r²SCAN predicts that the hexagonal Al3 Ge2 Ni1 Y3(11-20) surface (P-62m) (top layer Al, then 2 Y and, on the other side, top layer 2 Al, then NiGe2) has a mean surface energy of 1.24 J/m² and a mean tensile surface stress averaged over directions of 0.9 N/m.
r²SCAN+rVV10 with HSE06 band edges predicts that the point defect v_H in monoclinic C10H14Cu2I2N4Se2 (P21/c) (4e site (0.42, 0.17, 0.08)) (remark: further charges may be stable) has a transition level above valence band (0/-1) of 2.02 eV and a transition level below conduction band (0/-1) of 1.53 eV.
r²SCAN gives the orthorhombic Ni1 Rh3 V2(110) surface (Cmmm) (top layer a half-occupied layer of Ni, then Rh) a moment within spheres of topmost atoms (V) of 1.28 μB.
r²SCAN predicts that the cubic Co1 Cr4 Ni1 S8(110) surface (F-43m) (top layer NiCoCr2S4, then 2 S, from the bulk band edges) has an ionization potential of 5.7 eV.
r²SCAN predicts that the monoclinic Co3 In2 O8(110) surface (C2/m) (top layer O, then O and In) has a tensile surface stress averaged over directions of 1.0 N/m.
HSE predicts that Sn on In's site next to interstitial F in InGaZnO4 (P2/m) (an ordered alloy) (remark: Sn_In–F_i(+2) can rearrange into a lower defect; Sn_In–F_i can rearrange into a lower defect; F_i(+1) can rearrange into a lower defect; F_i can rearrange into a lower defect) has a binding energy (positive if they attract) (Sn_In(+1) + F_i(+1) → Sn_In–F_i(+2)) of -0.60 eV.
r²SCAN with HSE06 band edges predicts that interstitial Ni in HfO2 (Pca21) (remark: further charges may be stable) has a unpaired electrons (charge +4) of 0.00, a unpaired electrons (charge +3) of 1, a unpaired electrons (charge +2) of 2, a unpaired electrons (charge +1) of 1, a unpaired electrons (charge 0) of 0.00 and a unpaired electrons (charge -2) of 0.00.
r²SCAN+rVV10 with HSE06 band edges gives the point defect Mg_Y in Y2MgSe4 spinel (at the allowed chemical potentials that minimize its formation energy) (remark: further charges may be stable) a formation energy with Fermi level in mid gap of 0.67 eV.
r²SCAN with HSE06 band edges predicts that the point defect v_Ga in orthorhombic Ga5 P3 Se3 (Pmm2) (Wyckoff site 1a, x = 0, y = 0, z = 0) (remark: further charges may be stable) has a transition level above valence band (+1/-3) of 0.36 eV and a transition level below conduction band (+1/-3) of 1.23 eV.
r²SCAN with HSE06 band edges gives the point defect Li_Hg in tetragonal Cd1 Hg2 S4 Zn1 (I-42m) (at the allowed chemical potentials that minimize its formation energy) a formation energy with Fermi level in mid gap of 0.29 eV.
r²SCAN predicts that TiCoP (Pnma) has a volume of 12 Å³/atom.
r²SCAN predicts that the monoclinic gallia(20-1) surface (top layer a half-occupied layer of Ga, then 2 O) has a surface energy of 1.0 J/m2.